Computed values

r2SCAN+rVV10 with HSE06 band edges gives tetragonal TiAl₃(101)/α-Zn₂SiO₄(112̄0) (remark: this method failed a lab check: a barrier's change between two metals on one substrate) an n-type Schottky barrier height of 1.40 eV and a p-type Schottky barrier height of 3.45 eV.